Calculated properties

a mean-field microkinetic model on optB88-vdW//rev-vdW-DF2 (worse than guessing on published processes) gives thermal ALD of TiSi on Si-terminated TiSi(210) (axes b < c < a) from Ti(N(CH3)2)3Cp, then SiHCl3, then H2 (doses: 10 Pa for 2 s then 100 Pa for 10 s then 100 Pa for 10 s, with 5 s purges) (remark: this model missed its lab check; the model has no sink for the precursor's carbon, so any that stays limits growth; some by-products' volatility is assumed; etching, with solid TiN favoured; that may be false, as this functional puts deposition too far uphill; etching may be this functional's error) a net per-cycle Si growth at 300 °C of -0.79 atoms/nm² and a net per-cycle Ti growth at 300 °C of -0.79 atoms/nm².